Computed values

Crystal & Symmetry & System & Method & Remark & Result \\
\hline
NbSn$_2$S$_6$ & P$\bar{3}$m1, trigonal & Cl atom occupying a S lattice site (site 1 of 3), 1 in 24 & r²SCAN & - & DOS near E$_F$ (about ±0.4 eV) 0.349 states/eV per atom \\
MgZnSi2As4 & I-4 & - & r²SCAN & - & a-axis length 5.741 Å; cell length c 10.89 Å \\
Au$_2$Al & - & (110) film, about 9 Å thick & PBEsol & doubtful & DOS near E$_F$ (about ±0.2 eV) 0.253 states/eV per atom \\
MoAlSi & P3212 & - & r²SCAN & - & density 5.900 g cm⁻³; nearest-neighbor distance averaged over all atoms 2.576 Å; a-axis length 4.730 Å; cell length c 6.580 Å; mean separation ⟨d⟩ between silicon and its 10 closest neighbors 2.670 Å \\